First-principles data

[r2SCAN] (11-20) trigonal LiGeBiTe3 surface (No. 156), thickness t = 8.5 Å: valence band maximum below the vacuum level = 4.78 eV